Formula  Space group  Case  Theory  Remark  Result
diamond cubic Si  -  complex formed by a substitutional Au impurity and a Cr interstitial defect, charge +1, spin 1, about C3v symmetry, nucleus: Au with 4 Si at 2.36 to 2.49 Å and 1 Cr at 2.59 Å, part of the defect, 2.59 Å from the atom with the most spin  PBEsol on HSE06 geometries  may be spin-contaminated  local spin population from Voronoi analysis -0.155 electrons
antiferrodistortive SrTiO$_{3}$  -  Pd at the Ti position, μ$_{tot}$(q = 0) = 0 μB, μ$_{tot}$(q = -1) = 1 μB  HISS  depends on the cell's size; may include a distortion of the host itself; such values missed their lab check  E$_{em}$^vert (e⁻ capture, initial q = 0) 0.12 eV; vertical optical transition energy for electron ionization at q = -1 2.85 eV; vertical photoluminescence energy for hole capture at charge -1 1.21 eV; vertical optical ionization energy, hole to the valence band, initial charge state 0 3.94 eV
HfO2  P42/nmc  Gd on Hf's site  r2SCAN with HSE06 band edges  this method missed its lab check  most positive thermodynamically stable charge state 1 e; q$_{min}$ (lowest stable charge state) -1 e
Ge(100)-(2×1):H (one H on each dimer atom) with 6.3 H per nm² replaced by F  -  removal of one surface atom as GeF(g), surface area of 1.28 nm² per cell  RPBE//r2SCAN+rVV10  not checked against measurements; an upper bound  energy cost of removal at the easiest site found, with any ligands abstracted from the surface 3.07 eV